Computed values

| crystal | space group | functional | result |
|---|---|---|---|
| Mn2PtI8 | C2/m | r2SCAN+U+rVV10 | Mn 3d electron count per atom (filled states) 5.2; manganese 3d band centre (filled states only, valence band top at zero) -3.86 eV; Pt 5d electron count per atom (filled states) 8.6; platinum 5d band centre (filled states only, valence band top at zero) -3.54 eV; I 5p electron count per atom (filled states) 5.3; iodine 5p band centre (filled states only, valence band top at zero) -1.89 eV |
| MgCu4Zn3 | P4/mmm | r²SCAN | Cu 3d electron count per atom (filled states) 9.8; copper 3d band centre (filled states only, Fermi level at zero) -3.36 eV; Zn 3d electron count per atom (filled states) 10; zinc 3d band centre (filled states only, Fermi level at zero) -7.66 eV |
| Rb5Ce2F12 | C2/m | r2SCAN+U | F 2p electron count per atom (filled states) 5.6; fluorine 2p band centre (filled states only, Fermi level at zero) -4.16 eV |
| ScMg2CSb | P4/mmm | r²SCAN | Sc 3d electron count per atom (filled states) 1.9; scandium 3d band centre (filled states only, Fermi level at zero) -2.67 eV; C 2p electron count per atom (filled states) 4.1; carbon 2p band centre (filled states only, Fermi level at zero) -2.23 eV; Sb 5s electron count per atom (filled states) 1.7; antimony 5s band centre (filled states only, Fermi level at zero) -9.73 eV |
| ZrIr6Ga5 | Cmmm | r²SCAN | Zr 4d electron count per atom (filled states) 2.9; zirconium 4d band centre (filled states only, Fermi level at zero) -3.84 eV; Ir 5d electron count per atom (filled states) 8.1; iridium 5d band centre (filled states only, Fermi level at zero) -3.20 eV; Ga 4s electron count per atom (filled states) 1.0; gallium 4s band centre (filled states only, Fermi level at zero) -8.24 eV |
| BaLaGa3O7 | Cmm2 | r²SCAN | Ga 4s electron count per atom (filled states) 0.5; gallium 4s band centre (filled states only, valence band top at zero) -4.87 eV; Ga 4p electron count per atom (filled states) 0.8; gallium 4p band centre (filled states only, valence band top at zero) -2.74 eV; O 2p electron count per atom (filled states) 5.0; oxygen 2p band centre (filled states only, valence band top at zero) -1.56 eV |
| MnRh2IrS8 | P2/m | r²SCAN | Mn 3d electron count per atom (filled states) 5.8; manganese 3d band centre (filled states only, Fermi level at zero) -2.33 eV; Rh 4d electron count per atom (filled states) 7.9; rhodium 4d band centre (filled states only, Fermi level at zero) -3.94 eV; Ir 5d electron count per atom (filled states) 7.5; iridium 5d band centre (filled states only, Fermi level at zero) -4.44 eV |
| LaBi2Cu2O4Se2 | I4/mmm | r2SCAN+rVV10 | Se 4p electron count per atom (filled states) 4.8; selenium 4p band centre (filled states only, Fermi level at zero) -3.17 eV |
| Ti3ZnGa2 | P4/mmm | r²SCAN | Ga 4p electron count per atom (filled states) 2.5; gallium 4p band centre (filled states only, Fermi level at zero) -3.34 eV |
| Ag6Ga2Al3 | R-3m | r²SCAN | Ag 4d electron count per atom (filled states) 9.8; silver 4d band centre (filled states only, Fermi level at zero) -5.45 eV; Ga 4s electron count per atom (filled states) 1.3; gallium 4s band centre (filled states only, Fermi level at zero) -5.99 eV; Ga 4p electron count per atom (filled states) 2.2; gallium 4p band centre (filled states only, Fermi level at zero) -4.00 eV |
| PtAlO2 | R-3m | r²SCAN | Pt 5d electron count per atom (filled states) 8.7; platinum 5d band centre (filled states only, Fermi level at zero) -3.24 eV; Al 3p electron count per atom (filled states) 0.7; aluminum 3p band centre (filled states only, Fermi level at zero) -7.18 eV; O 2p electron count per atom (filled states) 5.1; oxygen 2p band centre (filled states only, Fermi level at zero) -6.34 eV |
| ScAg2Bi | P4/mmm | r²SCAN | Sc 3d electron count per atom (filled states) 1.9; scandium 3d band centre (filled states only, Fermi level at zero) -2.02 eV; Ag 4d electron count per atom (filled states) 9.8; silver 4d band centre (filled states only, Fermi level at zero) -4.90 eV; Bi 6s electron count per atom (filled states) 1.7; bismuth 6s band centre (filled states only, Fermi level at zero) -11.59 eV |